Calculated properties

Q: What does r2SCAN+rVV10 give for the etch step (*O)2SiF2 + ClF3(g) → (*O)SiF3 + *OClF2 (ClF3 breaking the Si-O back bond) on amorphous SiO2 with 4.1 × 10¹⁴ F atoms/cm² (at the Si that starts bonded to F at 1.56, F at 1.58, O at 1.60 and O at 1.61 Å, whose 1.61 Å bond breaks, 1.45 nm² cell) (remark: one patch of a glass that a learned potential made; one site of one small amorphous model; the surface is metastable, as it has a lower form)?
A: The Si-F distance at the transition state (a bond that the reaction forms) is 1.72 Å, the O-Cl distance at the transition state (a bond that the reaction forms) is 2.20 Å, the F-Cl distance at the transition state (a bond that the reaction breaks) is 2.09 Å and the Si-O distance at the transition state (a bond that the reaction breaks) is 1.85 Å.